1. diamond cubic Si, defect pair of a substitutional Al atom and a substitutional Al atom, lowest-energy structure taken separately for each charge: HSE06 lowest eigenvalue of the elastic dipole tensor in charge state 0 (positive for lattice expansion) -0.9 eV, middle principal value of the elastic dipole tensor P$_{ij}$ at q = 0 (positive = expands the crystal) 11.7 eV, elastic dipole tensor, max. principal value (q = 0, > 0 for expansion) 11.7 eV
2. monoclinic HfO$_2$ (P2$_1$/c), Si-for-Hf substitution, lowest-energy structure taken separately for each charge: DD-r2SCAN (remark: the supercell may bias an open shell's anisotropy; not checked against measurements) min eig(P$_{ij}$), elastic dipole tensor, q = +1, E$_F$ − E$_{VBM}$ = 0 (positive for expansion) -15.2 eV, middle eigenvalue of the elastic dipole tensor, charge state +1, E$_F$ at the valence band maximum (positive for lattice expansion) -6.8 eV, largest eigenvalue of the defect force-dipole tensor at charge +1, with the Fermi level at the valence band edge (positive when the defect expands the lattice) 0.4 eV
3. wurtzite AlN, defect pair of an O-for-N substitution and a Ga-for-Al substitution, lowest-energy structure taken separately for each charge: r2SCAN (remark: not checked against measurements) min eig(P$_{ij}$), elastic dipole tensor, q = -1, E$_F$ − E$_{VBM}$ = 0 (positive for expansion) 2.6 eV, middle eigenvalue of the elastic dipole tensor, charge state -1, E$_F$ at the valence band maximum (positive for lattice expansion) 8.5 eV, largest eigenvalue of the defect force-dipole tensor at charge -1, with the Fermi level at the valence band edge (positive when the defect expands the lattice) 15.3 eV
4. α-Al$_2$O$_3$, defect pair of an interstitial H atom and a N-for-O substitution, lowest-energy structure taken separately for each charge: r2SCAN (remark: the supercell may bias an open shell's anisotropy; not checked against measurements) min eig(P$_{ij}$), elastic dipole tensor, q = +1, E$_F$ − E$_{VBM}$ = 0 (positive for expansion) 0.5 eV, middle eigenvalue of the elastic dipole tensor, charge state +1, E$_F$ at the valence band maximum (positive for lattice expansion) 3.2 eV, largest eigenvalue of the defect force-dipole tensor at charge +1, with the Fermi level at the valence band edge (positive when the defect expands the lattice) 17.4 eV
5. hexagonal close-packed Ru, Si–vacancy pair, at the energy minimum of the migration path: PBEsol (remark: a rival form or path lies close; this method missed its lab check) lowest eigenvalue of the elastic dipole tensor (positive for lattice expansion) -12.9 eV, middle principal value of the elastic dipole tensor P$_{ij}$ (positive = expands the crystal) -10.8 eV, maximum eigenvalue of the elastic dipole tensor P$_{ij}$ (positive = expansive) -7.5 eV
6. fcc Al, Si–vacancy pair, at the energy minimum of the migration path: r2SCAN (remark: a rival form or path lies close; the same calculation in PBEsol missed its lab check) lowest eigenvalue of the elastic dipole tensor (positive for lattice expansion) -4.3 eV, middle principal value of the elastic dipole tensor P$_{ij}$ (positive = expands the crystal) -3.6 eV, maximum eigenvalue of the elastic dipole tensor P$_{ij}$ (positive = expansive) -3.6 eV
7. monoclinic Ga$_2$O$_3$, Cr-for-Ga substitution, lowest-energy structure taken separately for each charge: DD-r2SCAN (remark: the supercell may bias an open shell's anisotropy; not checked against measurements) min eig(P$_{ij}$), elastic dipole tensor, q = +2, E$_F$ − E$_{VBM}$ = 0 (positive for expansion) 0.4 eV, middle eigenvalue of the elastic dipole tensor, charge state +2, E$_F$ at the valence band maximum (positive for lattice expansion) 0.8 eV, largest eigenvalue of the defect force-dipole tensor at charge +2, with the Fermi level at the valence band edge (positive when the defect expands the lattice) 3.2 eV
8. 4H-SiC, interstitial Ca atom, at the energy minimum of the migration path: PBEsol (remark: a rival form or path lies close; not checked against measurements) min eig(P$_{ij}$), elastic dipole tensor, q = +2, E$_F$ − E$_{VBM}$ = 0 (positive for expansion) 17.3 eV, middle eigenvalue of the elastic dipole tensor, charge state +2, E$_F$ at the valence band maximum (positive for lattice expansion) 31.3 eV, largest eigenvalue of the defect force-dipole tensor at charge +2, with the Fermi level at the valence band edge (positive when the defect expands the lattice) 31.3 eV
9. monoclinic ZrO$_2$ (P2$_1$/c), interstitial Mg atom, at the energy minimum of the migration path: HSE06 (remark: a rival form or path lies close; not checked against measurements) min eig(P$_{ij}$), elastic dipole tensor, q = +2, E$_F$ − E$_{VBM}$ = 0 (positive for expansion) -1.3 eV, middle eigenvalue of the elastic dipole tensor, charge state +2, E$_F$ at the valence band maximum (positive for lattice expansion) 10.6 eV, largest eigenvalue of the defect force-dipole tensor at charge +2, with the Fermi level at the valence band edge (positive when the defect expands the lattice) 17.7 eV
10. α-Ti (P63/mmc), Mo on Ti's site: PBEsol (remark: this method missed its lab check) lowest eigenvalue of the elastic dipole tensor (positive for lattice expansion) -5.8 eV, middle principal value of the elastic dipole tensor P$_{ij}$ (positive = expands the crystal) -2.1 eV, maximum eigenvalue of the elastic dipole tensor P$_{ij}$ (positive = expansive) 3.4 eV
11. bixbyite In2O3 (Ia-3), Sn on In's site next to a vacancy of In, in the lowest form on its migration path: PBEsol (remark: a rival form or path lies close; not checked against measurements) min eig(P$_{ij}$), elastic dipole tensor, q = -2, E$_F$ − E$_{VBM}$ = 0 (positive for expansion) 0.1 eV, middle eigenvalue of the elastic dipole tensor, charge state -2, E$_F$ at the valence band maximum (positive for lattice expansion) 1.7 eV, largest eigenvalue of the defect force-dipole tensor at charge -2, with the Fermi level at the valence band edge (positive when the defect expands the lattice) 6.4 eV
12. C (Fd$\bar{3}$m), substitutional O atom, lowest-energy structure taken separately for each charge: DD-r2SCAN (remark: the spin is unsure) lowest eigenvalue of the elastic dipole tensor in charge state 0 (positive for lattice expansion) -3.0 eV, middle principal value of the elastic dipole tensor P$_{ij}$ at q = 0 (positive = expands the crystal) 18.2 eV, elastic dipole tensor, max. principal value (q = 0, > 0 for expansion) 22.1 eV
13. hexagonal La$_2$O$_3$ (P$\bar{3}$m1), interstitial H atom, lowest-energy structure taken separately for each charge: HSE06 (remark: not checked against measurements) min eig(P$_{ij}$), elastic dipole tensor, q = +1, E$_F$ − E$_{VBM}$ = 0 (positive for expansion) 1.7 eV, middle eigenvalue of the elastic dipole tensor, charge state +1, E$_F$ at the valence band maximum (positive for lattice expansion) 4.7 eV, largest eigenvalue of the defect force-dipole tensor at charge +1, with the Fermi level at the valence band edge (positive when the defect expands the lattice) 8.5 eV
14. zinc-blende GaP, phosphorus–gallium divacancy, lowest-energy structure taken separately for each charge: r2SCAN (remark: not checked against measurements) min eig(P$_{ij}$), elastic dipole tensor, q = +1, E$_F$ − E$_{VBM}$ = 0 (positive for expansion) -0.9 eV, middle eigenvalue of the elastic dipole tensor, charge state +1, E$_F$ at the valence band maximum (positive for lattice expansion) 1.4 eV, largest eigenvalue of the defect force-dipole tensor at charge +1, with the Fermi level at the valence band edge (positive when the defect expands the lattice) 5.4 eV
15. beta-Si$_3$N$_4$, silicon–nitrogen divacancy, lowest-energy structure taken separately for each charge: DD-r2SCAN (remark: the supercell may bias an open shell's anisotropy; not checked against measurements) lowest eigenvalue of the elastic dipole tensor in charge state 0 (positive for lattice expansion) 5.3 eV, middle principal value of the elastic dipole tensor P$_{ij}$ at q = 0 (positive = expands the crystal) 8.0 eV, elastic dipole tensor, max. principal value (q = 0, > 0 for expansion) 16.3 eV
16. hafnon (HfSiO$_4$), defect pair of an interstitial H atom and a P-for-Si substitution, lowest-energy structure taken separately for each charge: HSE06 (remark: not checked against measurements) min eig(P$_{ij}$), elastic dipole tensor, q = -2, E$_F$ − E$_{VBM}$ = 0 (positive for expansion) 3.4 eV, middle eigenvalue of the elastic dipole tensor, charge state -2, E$_F$ at the valence band maximum (positive for lattice expansion) 9.3 eV, largest eigenvalue of the defect force-dipole tensor at charge -2, with the Fermi level at the valence band edge (positive when the defect expands the lattice) 25.1 eV
17. alpha-MoSi$_2$, Mo antisite on the Si site: PBEsol (remark: not checked against measurements) lowest eigenvalue of the elastic dipole tensor (positive for lattice expansion) 6.9 eV, middle principal value of the elastic dipole tensor P$_{ij}$ (positive = expands the crystal) 8.1 eV, maximum eigenvalue of the elastic dipole tensor P$_{ij}$ (positive = expansive) 11.7 eV
18. zinc-blende SiGe (F-43m), C on Si's site next to interstitial H, an ordered alloy, in its lowest form at each charge: DD-r2SCAN (remark: not checked against measurements) lowest eigenvalue of the elastic dipole tensor in charge state 0 (positive for lattice expansion) -9.1 eV, middle principal value of the elastic dipole tensor P$_{ij}$ at q = 0 (positive = expands the crystal) -9.1 eV, elastic dipole tensor, max. principal value (q = 0, > 0 for expansion) 6.2 eV
19. diamond-cubic Ge (Fd$\bar{3}$m), substitutional O atom, lowest-energy structure taken separately for each charge: DD-r2SCAN min eig(P$_{ij}$), elastic dipole tensor, q = -2, E$_F$ − E$_{VBM}$ = 0 (positive for expansion) -13.9 eV, middle eigenvalue of the elastic dipole tensor, charge state -2, E$_F$ at the valence band maximum (positive for lattice expansion) 0.9 eV, largest eigenvalue of the defect force-dipole tensor at charge -2, with the Fermi level at the valence band edge (positive when the defect expands the lattice) 2.3 eV
20. L12 Al3Sc (Pm-3m), Ge on Al's site: r2SCAN (remark: not checked against measurements) lowest eigenvalue of the elastic dipole tensor (positive for lattice expansion) -1.0 eV, middle principal value of the elastic dipole tensor P$_{ij}$ (positive = expands the crystal) -1.0 eV, maximum eigenvalue of the elastic dipole tensor P$_{ij}$ (positive = expansive) 0.4 eV
21. tetragonal GeO$_2$, Ga-for-Ge substitution, lowest-energy structure taken separately for each charge: HSEsol (remark: not checked against measurements) min eig(P$_{ij}$), elastic dipole tensor, q = -1, E$_F$ − E$_{VBM}$ = 0 (positive for expansion) 2.2 eV, middle eigenvalue of the elastic dipole tensor, charge state -1, E$_F$ at the valence band maximum (positive for lattice expansion) 5.9 eV, largest eigenvalue of the defect force-dipole tensor at charge -1, with the Fermi level at the valence band edge (positive when the defect expands the lattice) 7.4 eV
22. MgO (Fm$\bar{3}$m), Hg-for-Mg substitution, lowest-energy structure taken separately for each charge: DD-r2SCAN (remark: the supercell may bias an open shell's anisotropy; not checked against measurements) min eig(P$_{ij}$), elastic dipole tensor, q = +1, E$_F$ − E$_{VBM}$ = 0 (positive for expansion) 9.1 eV, middle eigenvalue of the elastic dipole tensor, charge state +1, E$_F$ at the valence band maximum (positive for lattice expansion) 9.1 eV, largest eigenvalue of the defect force-dipole tensor at charge +1, with the Fermi level at the valence band edge (positive when the defect expands the lattice) 16.9 eV
23. MnP-type NiSi (Pnma), Co on Ni's site next to a vacancy of Ni, in the lowest form on its migration path: r2SCAN (remark: a rival form or path lies close; not checked against measurements) lowest eigenvalue of the elastic dipole tensor (positive for lattice expansion) -8.1 eV, middle principal value of the elastic dipole tensor P$_{ij}$ (positive = expands the crystal) -6.2 eV, maximum eigenvalue of the elastic dipole tensor P$_{ij}$ (positive = expansive) -4.0 eV
24. theta-TaN (P$\bar{6}$m2), Rh-for-Ta substitution: r2SCAN (remark: a doubtful electronic state; not checked against measurements) lowest eigenvalue of the elastic dipole tensor (positive for lattice expansion) -0.6 eV, middle principal value of the elastic dipole tensor P$_{ij}$ (positive = expands the crystal) 1.9 eV, maximum eigenvalue of the elastic dipole tensor P$_{ij}$ (positive = expansive) 1.9 eV